Formula & Space group & System & Method & Result \\
\hline
GeS & - & sheet & HSE06 hybrid DFT & E_vac − E_CBM 2.93 eV \\
LuNi2Si2 & I4/mmm & -2% biaxial strain in the (001) plane & DFT-LDA & density of states within about 0.2 eV of the Fermi energy 0.669 states/eV per atom \\
Mg14CuFeO16 & P4/mmm & - & DFT-LDA & calculated energy band gap 0.00 eV \\
zinc-blende AlAs & F-43m & - & RPBE & hole eff. mass (directional harmonic avg.) 0.242 mₑ \\